Compound, Case, Functional, Remark, "Energy of reactive adsorption from the gas phase, negative for exothermic adsorption [eV]"
"B2H6 adsorbed on chlorinated rutile TiO2(110), with 2.6 terminal Cl and 2.6 bridging Cl per nm²", "coverage 0.87 per nm², reacted: split into B2H5 (on O) and H (on O), 1 B-H bond opened", rev-vdW-DF2//r2SCAN+rVV10, not checked against measurements; depends on the slab's thickness; other products may be lower, -1.31
"Zr(NEtMe)4 adsorbed on Si0.5Ge0.5(100), with OH on each dimer's Si and H on its Ge, on alternate sides of the row", "coverage 0.41 per nm², reacted: ZrC12H33N4 (with H from the surface, on O)", RPBE-D3//r2SCAN+rVV10, not checked against measurements; one random arrangement of the alloy; other products may be lower, -2.15
"ZrCl4/IrO2(110), clean surface", "coverage 0.83 per nm², reacted: split into ZrCl3 (on Ir and O) and Cl (on Ir), 1 Zr-Cl bond opened", vdW-DF2, the same calculation in r2SCAN+rVV10 missed its lab check; the thin slab distorts; other products may be lower, -4.26
hexafluorobutadiene adsorbed on bare β-Si3N4(0001), "coverage 0.67 per nm², reacted: split into C2F3 (on N and Si), C2F2 (on N and Si) and F (on Si), 1 C-C and 1 C-F bonds opened", rev-vdW-DF2//r2SCAN+rVV10, "not checked against measurements; the surface is metastable, as it has a lower form; other products may be lower", -7.34
trisilylamine adsorbed on clean Cu(100), "coverage 0.99 per nm², reacted: split into Si3NH8 (on Cu) and H (on Cu), 1 Si-H bond opened", r2SCAN+rVV10, this method missed its lab check; other products may be lower, -1.93
"NH2 on GaN(0001) with H bonded to the outermost Ga layer, one free Ga site per four", "coverage 0.95 per nm², reacted: NH3 (with H from the surface, on Ga)", ωB97M-V//r2SCAN+rVV10, not checked against measurements; the slab has an unscreened polarization field; other products may be lower, -3.23
"InMe3 adsorbed on Si(111), with one OH on each top Si atom", "coverage 0.87 per nm², reacted: split into InC2H7O (with OH from the surface, unbound) and CH3 (on Si), 1 In-C bond opened", RPBE-D3//r2SCAN+rVV10, not checked against measurements; an idealized termination; other products may be lower, -1.03
BCl3/r-GeO2(110) (clean), "coverage 0.93 per nm², reacted: split into BCl2 (on O) and Cl (on Ge), 1 B-Cl bond opened", rev-vdW-DF2//r2SCAN+rVV10, not checked against measurements; depends on the slab's thickness; other products may be lower, -1.75
"SiMe3Cl adsorbed on fluorinated wurtzite ZnO(0001), with 5.6 bridging F per nm²", "coverage 0.92 per nm², reacted: split into SiC3H9F (with F from the surface, unbound) and Cl (on Zn), 1 Si-Cl bond opened", ωB97M-V//r2SCAN+rVV10, not checked against measurements; the slab has an unscreened polarization field; other products may be lower, -1.99
BCl3 on the α-cristobalite SiO2(101) facet with 4.9 OCH3 moieties per nm², "coverage 0.61 per nm², reacted: split into BCl2 (on O) and CH3Cl (with CH3 from the surface, unbound), 1 B-Cl bond opened", rev-vdW-DF2//r2SCAN+rVV10, not checked against measurements; other products may be lower, -1.09
"SiH3(NMe2) adsorbed on bare diamond(100), with symmetric dimers (2×1)", "coverage 0.99 per nm², reacted: split into SiH2 (on C), H (on C) and C2H6N (on C), 1 Si-H and 1 Si-N bonds opened", rev-vdW-DF2//r2SCAN+rVV10, the same calculation in r2SCAN+rVV10 missed its lab check; other products may be lower, -4.70
SiHCl3 adsorbed on bare AlN(10-10), "coverage 1.08 per nm², reacted: split into SiHCl2 (on Al and N) and Cl (on Al), 1 Si-Cl bond opened", rev-vdW-DF2//r2SCAN+rVV10, not checked against measurements; other products may be lower, -3.49
"O3 adsorbed on germanium (100)-(2×1) with one SH and one H on every dimer, the SH groups lined up on the same side of the row", "coverage 0.78 per nm², reacted: split into O2 (on Ge) and O (on Ge), 1 O-O bond opened", RPBE-D3//r2SCAN+rVV10, not checked against measurements; other products may be lower, -4.81
"H2O2/Cu2O(111), clean surface", "coverage 0.81 per nm², reacted: split into 2 × OH (on Cu), 1 O-O bond opened", rev-vdW-DF2//r2SCAN+rVV10, other products may be lower, -3.05